RPBE//rev-vdW-DF2 gives OH adsorbed on Ir(111) precovered with 2.5 Me-amd per nm² (1.61 nm² cell, Me-amd: N,N'-dimethylacetamidinate) (remark: the same calculation in rev-vdW-DF2 missed its lab check on clean surfaces) a formation energy (against H2O(g) and H2(g)) of 0.53 eV.